Simulation summary

formula & space group & case & method & remark & surface energy per unit area [J/m2] \\
\hline
Al$_{5}$Nb$_{6}$Zr & P6/mmm & (11$\bar{2}$0) facet & r²SCAN & - & 2.00 \\
LiCu2SbS4 & I-4 & (110) surface & r2SCAN+rVV10 & may be polar & 0.59 \\
B$_{4}$Nb$_{3}$OsTiW & Pm & (101) facet & r²SCAN & - & 3.36 \\
Co$_{4}$Cu$_{3}$Hf$_{4}$Mg$_{3}$Sb$_{7}$ & Imm2 & (110) facet, spin-paired calculation & r²SCAN & - & 1.47 \\
L21 GeRu$_{2}$V & - & (111) facet & r2SCAN+rVV10 & - & 2.62 \\
Au$_{4}$CuRb & P$\bar{6}$m2 & (30$\bar{3}$1) facet & r²SCAN & - & 0.70 \\
N$_{2}$NiO$_{6}$ & P$\bar{1}$ & (01$\bar{1}$) facet & r2SCAN+U+rVV10 & - & 0.22 \\
KN$_{16}$Nb$_{4}$Si$_{8}$ & P$\bar{6}$m2 & (0001) facet & r²SCAN & may be polar & 0.41 \\
CoSn2 & I4/mcm & (321) surface & r²SCAN & - & 0.81 \\
AlFe$_{2}$Os$_{2}$SbTi$_{2}$ & P$\bar{4}$m2 & (211) facet, spin-paired calculation & r²SCAN & may be polar & 2.81 \\
NaAlSnP2 & P3m1 & (01-12) surface & r2SCAN+rVV10 & may be polar & 0.67 \\
AlMoSi & I4mm & (110) facet & r²SCAN & - & 1.88 \\